Calculated properties

Q: What does PET-OMat-S (machine-learned potential) give for a phosphorus-for-sulfur substitution (site 2 of 3) in a sheet of Sn2S3Te (1 in 18)?
A: The energy of substitution is 1.35 eV.

Task: estimate the HSE06+D3 result for HfZrTiPtS8 in P2/m.
Answer: crystallographic density Dx 5.055 g cm⁻³, average distance from each atom to its closest neighbor 2.460 angstrom, cell parameter a 6.119 angstrom, length of lattice vector b 3.551 angstrom, c lattice constant 11.63 angstrom and lattice parameter β (conventional cell) 90.23 °

Q: What does r2SCAN give for Al4P3As in Amm2?
A: The cell parameter a is 3.904 angstrom, the length of lattice vector b is 15.61 angstrom and the c lattice constant is 11.04 angstrom.

Task: estimate the PBEsol result for ScZrRuCo in P4mm (remark: without LO-TO splitting).
Answer: highest Γ-point phonon frequency 306 cm⁻¹

Q: What does BLYP give for a neutral Li interstitial in TaNbO5 in Pm (28-atom cell, from the pure elements) (remark: doubtful: it includes the strain energy of another functional's geometry)?
A: The defect formation enthalpy ΔHf is -1.69 eV.

Q: What does PBEsol give for a tin-for-bismuth substitution (site 2 of 2) in Sr3BiO6 in R-3 (1 in 4)?
A: The density of electronic states g(E) within roughly 0.4 eV on either side of the Fermi level is 0.970 states/eV per atom.

Q: What does PBEsol+SOC give for PuIn in P4/mmm?
A: The density of electronic states g(E) within roughly 0.2 eV on either side of the Fermi level is 2.108 states/eV per atom, the maximum local spin moment is 5.030 Bohr magnetons and the maximum absolute m_orb over all atomic sites is 1.999 Bohr magnetons.

Q: What does r2SCAN give for a neutral copper vacancy in Co2NiCuAl4 in Amm2 (32-atom cell)?
A: The density of electronic states g(E) within roughly 0.4 eV on either side of the Fermi level is 0.460 states/eV per atom.